At the r2SCAN level, Na2Pd(SeO4)2 [P-1] shows a bulk modulus B0 of 31 GPa.

According to r2SCAN, LaMg8Ag4 [I4/mmm] has a width of the energy range where the principal components of Re ε differ in sign of 0.00 eV and an avg. Im ε_inter for λ from 800 to 2500 nm of 47.